Simulation summary

r2SCAN + SOC predicts that Fr2RbZrOF5 (space group #107) has a valence spin splitting of 4 meV, a valence spin splitting coefficient α of 0.07 eV Å and a conduction spin splitting of 0.00 meV.

r2SCAN + SOC gives (C8H14N2)Br2 (space group #2) a valence spin splitting of 0.00 meV, a valence spin splitting coefficient α of 0.00 eV Å, a conduction spin splitting of 0.00 meV and a conduction spin splitting coefficient α of 0.00 eV Å.

r2SCAN + SOC gives Y2CuInS4 (space group #63) a valence spin splitting of 0.00 meV, a valence spin splitting coefficient α of 0.00 eV Å, a conduction spin splitting of 0.00 meV and a conduction spin splitting coefficient α of 0.00 eV Å.

r2SCAN + SOC predicts that RaSiH6 (space group #166) has a valence spin splitting of 0.00 meV, a valence spin splitting coefficient α of 0.00 eV Å, a conduction spin splitting of 0.00 meV and a conduction spin splitting coefficient α of 0.00 eV Å.

r2SCAN + SOC gives Na2SiO2(OH)2·5H2O (space group #4) a valence spin splitting of 0.00 meV and a conduction spin splitting of 0.00 meV.

r2SCAN + SOC predicts that Sc2O2S (space group Fddd) has a valence spin splitting of 0.00 meV, a valence spin splitting coefficient α of 0.00 eV Å, a conduction spin splitting of 0.00 meV and a conduction spin splitting coefficient α of 0.00 eV Å.

r2SCAN + SOC gives FeAs4 (space group C2221) a valence spin splitting of 16 meV and a conduction spin splitting of 30 meV.

r2SCAN + SOC gives C9H10AgNO2 (space group #4) a valence spin splitting of 0.00 meV and a conduction spin splitting of 11 meV.

r2SCAN + SOC gives C3H8NO5P (space group #14) a valence spin splitting of 0.00 meV, a valence spin splitting coefficient α of 0.00 eV Å, a conduction spin splitting of 0.00 meV and a conduction spin splitting coefficient α of 0.00 eV Å.

r2SCAN + SOC gives K2NiF4-type potassium tetrafluorozincate a valence spin splitting of 0.00 meV, a valence spin splitting coefficient α of 0.00 eV Å, a conduction spin splitting of 0.00 meV and a conduction spin splitting coefficient α of 0.00 eV Å.

r2SCAN + SOC gives MgBr6 (space group P-1) a valence spin splitting of 0.00 meV, a valence spin splitting coefficient α of 0.00 eV Å, a conduction spin splitting of 0.00 meV and a conduction spin splitting coefficient α of 0.00 eV Å.

r2SCAN + SOC gives C3H10NBr (space group #11) a valence spin splitting of 0.00 meV, a valence spin splitting coefficient α of 0.00 eV Å, a conduction spin splitting of 0.00 meV and a conduction spin splitting coefficient α of 0.00 eV Å.

r2SCAN + SOC gives Sr4BiNTe (space group Cmcm) a valence spin splitting of 0.00 meV, a valence spin splitting coefficient α of 0.00 eV Å, a conduction spin splitting of 0.00 meV and a conduction spin splitting coefficient α of 0.00 eV Å.

r2SCAN + SOC gives PSe (space group #12) a valence spin splitting of 0.00 meV, a valence spin splitting coefficient α of 0.00 eV Å, a conduction spin splitting of 0.00 meV and a conduction spin splitting coefficient α of 0.00 eV Å.

r2SCAN + SOC gives Cs2MoO2S2 (space group #15) a valence spin splitting of 0.00 meV, a valence spin splitting coefficient α of 0.00 eV Å, a conduction spin splitting of 0.00 meV and a conduction spin splitting coefficient α of 0.00 eV Å.

r2SCAN + SOC predicts that CsNaU2O7 (space group #123) has a valence spin splitting of 0.00 meV, a valence spin splitting coefficient α of 0.00 eV Å, a conduction spin splitting of 0.00 meV and a conduction spin splitting coefficient α of 0.00 eV Å.